We ran r2SCAN+rVV10 on neutral V_Se in monoclinic In₂Te₂Se [Cc, monoclinic] (Se-rich) and found that its defect formation energy is 1.41 eV.
When a (310)-oriented tetragonal Ti₄ScN₅ surface [I4/m, tetragonal] is calculated with r²SCAN, the surface energy is 1.46 J/m².
When a (10-10)-oriented hexagonal AlTaHfC surface [P-6m2, hexagonal] is calculated with LDA, the surface energy is 2.37 J/m².
We ran r2SCAN+rVV10 on hexagonal Sc₄AsTe₃ [P6₃/mmc, hexagonal] and found that its volume is 23.9 Å³ per atom.
When tetragonal magnesium indate [P4₁22, tetragonal] is calculated with r2SCAN, of the electrons alone, at long wavelengths, the birefringence is 0.002 and the refractive index is 2.004.
When orthorhombic Ni₃ThSi₂ [Imma, orthorhombic] is calculated with r²SCAN, the net moment is 0.00 μB per atom.
When rhombohedral Zr₅C₄O [R-3m, rhombohedral] is calculated with r²SCAN, the volume is 12.9 Å³ per atom.
We ran r²SCAN on neutral V_La in trigonal SnGa₅La₃O₁₄ [P321, trigonal] (La-rich) and found that its defect formation energy is 15.21 eV.
We ran r²SCAN on hexagonal thallium magnesium trifluoride [P6₃/mmc, hexagonal] and found that its density is 6.75 g/cm³, its energy above competing phases is 1 meV/atom and its cohesive energy is 4.35 eV/atom.
When cubic MnRe₈Ce₈Ca₇H₄₈ [F-43m, cubic] is calculated with HSE06, the calculated band gap is 2.50 eV.
We ran r2SCAN, from the Fermi surface on cubic Al₃Co₄Fe [Im-3m, cubic] and found that its mean plasma frequency is 3.15 eV.
When tetragonal strontium oxyorthosilicate [I4/mcm, tetragonal] is calculated with r²SCAN, the depth of the self-trapped hole's level is 1.88 eV, the hole self-trapping energy is 0.78 eV and the depth of the level of a hole self-trapped on O is 1.88 eV.
When a (010)-oriented orthorhombic bismuth orthotantalate surface is calculated with r2SCAN+rVV10, the semilocal electron affinity is 1.76 eV and the semilocal ionisation energy is 5.38 eV.
When KBi2CuS4 [Cmc21] is calculated with r2SCAN+rVV10, the energy of formation is -0.66 eV per atom.
We ran r2SCAN+rVV10 on Mg2CdZn2Se5 [C2] and found that its energy of formation is -1.05 eV per atom.
When orthorhombic Ni₃Y₂Si₅ [Ibam, orthorhombic] is calculated with r²SCAN, the net moment is 0.00 μB per atom.